DFT results

TPSS predicts that HgZr<sub>5</sub> (P4/mmm, tetragonal) has a density of states within about 0.2 eV of the Fermi level of 1.135 states/eV per atom. HSE06 gives CrMnV<sub>4</sub> (P4/mmm, tetragonal) a density of states within about 0.2 eV of the Fermi level of 0.548 states/eV per atom. LAK gives Au<sub>2</sub>Pt<sub>3</sub> (P-3m1, trigonal) a density of states within about 0.2 eV of the Fermi level of 0.864 states/eV per atom. PBEsol predicts that CaCu<sub>4</sub>Mg<sub>2</sub> (I4/mmm, tetragonal) has a density of states within about 0.2 eV of the Fermi level of 0.341 states/eV per atom. AM05 predicts that AlCu<sub>4</sub>GaScTi (P4/mmm, tetragonal) has a density of states within about 0.2 eV of the Fermi level of 0.286 states/eV per atom. PBEsol gives ordered BaGa<sub>0.5</sub>Al<sub>0.5</sub> (R3m, rhombohedral) a density of states within about 0.2 eV of the Fermi level of 0.708 states/eV per atom, a mean Fermi velocity of 2.456 10⁵ m/s, a shear modulus (Hill average) of 9.45 GPa, a Young's modulus (Hill average) of 24.24 GPa, an elastic constant C11 of 55.98 GPa and an elastic constant C12 of 13.15 GPa. PBEsol gives CHf<sub>3</sub>N<sub>3</sub>Nb (I4mm, tetragonal) a density of states within about 0.2 eV of the Fermi level of 0.276 states/eV per atom, a shear modulus (Hill average) of 182.1 GPa, a Young's modulus (Hill average) of 449.0 GPa, an elastic constant C11 of 628.5 GPa, an elastic constant C12 of 120.9 GPa and an elastic constant C13 of 112.4 GPa. rMS-RPBEl gives ordered Hf<sub>0.5</sub>Zr<sub>0.5</sub>MoSi (Cm, monoclinic) a density of states within about 0.2 eV of the Fermi level of 0.562 states/eV per atom. r²SCAN+D3(BJ) predicts that AuCd-type NbPt (+0.8% strain applied along the [001] axis) has a density of states within about 0.2 eV of the Fermi level of 0.814 states/eV per atom, a mean Fermi velocity of 4.266 10⁵ m/s, an energy relative to the unstrained cell of 1.082 meV/atom and a uniaxial stress, positive in tension of 2.658 GPa. r²SCAN-L gives β-HNb a density of states within about 0.2 eV of the Fermi level of 0.284 states/eV per atom and a mean Fermi velocity of 6.083 10⁵ m/s. r2SCAN gives AsC<sub>2</sub>SZr<sub>4</sub> (P-6m2, hexagonal) a density of states within about 0.2 eV of the Fermi level of 0.382 states/eV per atom. OFR2 predicts that Mo<sub>5</sub>W (Cmmm, orthorhombic) has a density of states within about 0.2 eV of the Fermi level of 0.589 states/eV per atom. HSE06 predicts that GaHfIrMg (F-43m, cubic) has a density of states within about 0.2 eV of the Fermi level of 0.318 states/eV per atom and a mean Fermi velocity of 5.371 10⁵ m/s. LDA predicts that CHf<sub>2</sub>N<sub>2</sub>Zr (P3m1, trigonal) (+3% strain applied along the [11-20] axis) has a density of states within about 0.2 eV of the Fermi level of 0.275 states/eV per atom. WC gives AuBaSi<sub>3</sub> (I4mm, tetragonal) a density of states within about 0.2 eV of the Fermi level of 0.247 states/eV per atom. r²SCAN+rVV10 gives CaO2 (I41/amd) (remark: doubtful) a density of states within about 0.2 eV of the Fermi level of 0.056 states/eV per atom. LDA gives ordered Rb<sub>0.5</sub>K<sub>1.5</sub>N<sub>2</sub>F (Cm, monoclinic) (under 5 GPa pressure) a density of states within about 0.2 eV of the Fermi level of 0.368 states/eV per atom. BEEF-vdW predicts that MgScY (I4mm, tetragonal) (remark: doubtful: the average over energy may be far from the value at the Fermi level itself, and can even change the other way) has a density of states within about 0.2 eV of the Fermi level of 1.583 states/eV per atom. optB88-vdW predicts that PtSe<sub>2</sub> (R-3m, rhombohedral) (under 2 GPa pressure) has a density of states within about 0.2 eV of the Fermi level of 0.094 states/eV per atom. HSE12 predicts that Y2CuTe (R3m) has a density of states within about 0.2 eV of the Fermi level of 0.590 states/eV per atom and a mean Fermi velocity of 3.606 10⁵ m/s. HSE06 predicts that MoV<sub>2</sub> (I4/mmm, tetragonal) has a density of states within about 0.2 eV of the Fermi level of 0.988 states/eV per atom and a mean Fermi velocity of 4.780 10⁵ m/s. LDA predicts that BaCuGaSr (R3m, rhombohedral) has a density of states within about 0.2 eV of the Fermi level of 0.856 states/eV per atom and a mean Fermi velocity of 2.693 10⁵ m/s. LDA gives Cu<sub>3</sub>In<sub>2</sub>Zr<sub>2</sub> (R-3m, rhombohedral) a density of states within about 0.2 eV of the Fermi level of 0.635 states/eV per atom. MS-PBEl predicts that Sn<sub>6</sub>Zr (Fm-3m, cubic) (at the lattice parameters of ZrIn<sub>6</sub>) (remark: doubtful: the k-mesh, or the interpolation on it, may be too coarse) has a density of states within about 0.2 eV of the Fermi level of 0.642 states/eV per atom.